Calculated properties

Compound & System & Functional & Remark & Result \\
\hline
H at an interstitial site in amorphous InGaZnO4 formed by cooling at 270 K/ps & sample #6, 168 atoms & DD-PBE0 + transition-state theory with r²SCAN prefactors & a learned potential made the glass; the activation energy is too high, to judge by measurements & lg(D / cm² s⁻¹) at 100 °C for q = +1 -19.6; lg(D / cm² s⁻¹) at 200 °C for q = +1 -15.9; lg(D / cm² s⁻¹) at 300 °C for q = +1 -13.4; lg(D / cm² s⁻¹) at 400 °C for q = +1 -11.8 \\
interstitial hydrogen in amorphous gallium zinc oxide (Ga:Zn = 5:1) & sample #1, 174 atoms & HISS + transition-state theory with r²SCAN prefactors & a learned potential made the glass; the activation energy is too high, to judge by measurements & lg(D / cm² s⁻¹) at 100 °C for q = +1 -22.0; lg(D / cm² s⁻¹) at 200 °C for q = +1 -17.6; lg(D / cm² s⁻¹) at 300 °C for q = +1 -14.7; lg(D / cm² s⁻¹) at 400 °C for q = +1 -12.7 \\
oxygen vacancy in amorphous mixed In–Ga oxide, metal ratio In:Ga = 1:2 & sample #6, 180 atoms & HSE06 (relaxed in HSE06) + transition-state theory with r²SCAN prefactors & a learned potential made the glass; not checked against measurements; corrected for the glass's own relaxation & base-10 logarithm of the defect diffusivity in cm²/s at 100 °C, Fermi energy at the conduction band edge, with trapping at charge 0 -22.2; base-10 logarithm of the defect diffusivity in cm²/s at 200 °C, Fermi energy at the conduction band edge, with trapping at charge 0 -17.7; base-10 logarithm of the defect diffusivity in cm²/s at 300 °C, Fermi energy at the conduction band edge, with trapping at charge 0 -14.7; base-10 logarithm of the defect diffusivity in cm²/s at 400 °C, Fermi energy at the conduction band edge, with trapping at charge 0 -12.7 \\
V_O in amorphous In-Ga-Zn-O (In:Ga:Zn = 3:1:2 at. ratio) & mean across samples & HSE06 (relaxed in HSE06) + transition-state theory with r²SCAN prefactors & a learned potential made the glass; not checked against measurements & lg(D / cm² s⁻¹) at 100 °C for q = +2 -20.8; lg(D / cm² s⁻¹) at 200 °C for q = +2 -16.7; lg(D / cm² s⁻¹) at 300 °C for q = +2 -13.9; lg(D / cm² s⁻¹) at 400 °C for q = +2 -12.1 \\
an O vacancy in amorphous In-Zn oxide (In:Zn = 1:2) & 156-atom sample no. 2 & HISS + transition-state theory with r²SCAN prefactors & a learned potential made the glass; not checked against measurements; corrected for the glass's own relaxation & base-10 logarithm of the defect diffusivity in cm²/s at 300 °C, Fermi energy at the conduction band edge, with trapping at charge 0 -11.0; base-10 logarithm of the defect diffusivity in cm²/s at 400 °C, Fermi energy at the conduction band edge, with trapping at charge 0 -9.5 \\